Calculated properties

PBEsol predicts that BeZnTe2 (Pmn21) has an average ε_∞ of 8.271 and a directionally averaged long-wavelength refractive index of 2.876.

SG4 predicts that Sr4Po3S (Pm-3m) has an average ε_∞ of 6.688, a directionally averaged long-wavelength refractive index of 2.586 and a birefringence n_∥ − n_⊥ relative to the optic axis of 0.000.

r²SCAN+D3(BJ)-ATM gives Ca4PdN2 (Cmcm) (remark: doubtful) an average ε_∞ of 12.29 and a directionally averaged long-wavelength refractive index of 3.506.

PBEsol gives Li6TaNbO8 (Pm) an average ε_∞ of 3.230 and a directionally averaged long-wavelength refractive index of 1.797.

PBEsol gives Cs4CuBr3 (Cmmm) an average ε_∞ of 3.069 and a directionally averaged long-wavelength refractive index of 1.752.

r²SCAN+D4 predicts that Zn5S3Se2 (C2) has an average ε_∞ of 5.820 and a directionally averaged long-wavelength refractive index of 2.413.

BLYP predicts that Ba2In2O5 (P4/mmm) (remark: doubtful) has an average ε_∞ of 5.117 and a directionally averaged long-wavelength refractive index of 2.262.

HLE16 gives Sn3Si2GeN8 (Cm) an average ε_∞ of 6.155 and a directionally averaged long-wavelength refractive index of 2.481.

PBEsol predicts that BaAlGa3O7 (P63) has an average ε_∞ of 3.696, a directionally averaged long-wavelength refractive index of 1.922 and a birefringence n_∥ − n_⊥ relative to the optic axis of 0.009.

r²SCAN predicts that SnGeN2 (Ima2) has an average ε_∞ of 9.047 and a directionally averaged long-wavelength refractive index of 3.008.

PBEsol gives CsKO8BrCl (R3m) an average ε_∞ of 2.379, a directionally averaged long-wavelength refractive index of 1.542 and a birefringence n_∥ − n_⊥ relative to the optic axis of -0.010.

PBEsol gives HgAl2SnO6 (R-3) an average ε_∞ of 4.133 and a directionally averaged long-wavelength refractive index of 2.033.

PBEsol predicts that Mg2InSbO6 (R3) has an average ε_∞ of 4.138 and a directionally averaged long-wavelength refractive index of 2.034.

r²SCAN gives Sr4ZnCdGe4O2S12 (P-4) an average ε_∞ of 4.460, a directionally averaged long-wavelength refractive index of 2.112 and a birefringence n_∥ − n_⊥ relative to the optic axis of 0.079.

In the lab, SrS (Fm-3m) shows an electronic permittivity of 4.36 (rock-salt) and a refractive index of 2.107 (at 589 nm, 298 K). r²SCAN gives rock salt SrS (Fm-3m) an average ε_∞ of 4.270, a directionally averaged long-wavelength refractive index of 2.067 and a birefringence n_∥ − n_⊥ relative to the optic axis of 0.000.

PBEsol gives CsSrCaO6I (R3) an average ε_∞ of 3.381, a directionally averaged long-wavelength refractive index of 1.839 and a birefringence n_∥ − n_⊥ relative to the optic axis of -0.036.